Calculated properties

- ZnS(110) covered by TaAl3: r2SCAN meta-GGA interfacial energy γ 1.02 J m⁻²
- AlGaN2(000-1) covered by LaCu2: r2SCAN meta-GGA interfacial energy γ 0.23 J m⁻²
- InP(110) covered by Pd3B: r2SCAN meta-GGA interfacial energy γ 0.04 J m⁻²
- CoSn2 on AlGaN2(0001): r2SCAN meta-GGA interfacial energy γ 1.29 J m⁻²
- GaN(000-1) covered by TaS2: r2SCAN meta-GGA interfacial energy γ 0.73 J m⁻²
- ZnS(001) covered by WB2: r2SCAN meta-GGA interfacial energy γ 1.62 J m⁻²
- Hf5Ge3 on Si(111): r2SCAN meta-GGA interfacial energy γ 0.68 J m⁻²
- TaNi2 on Ge(110): r2SCAN meta-GGA interfacial energy γ 0.94 J m⁻²